First-principles data

Crystal & Space group & Theory & Remark & Formation enthalpy [eV/atom] \\
\hline
TiGeO$_{4}$ & No. 113 & BLYP & - & -2.33 \\
GaIn$_{3}$SbPAs$_{2}$ & No. 8 & LAK & doubtful: it includes the strain energy of another functional's geometry & -0.35 \\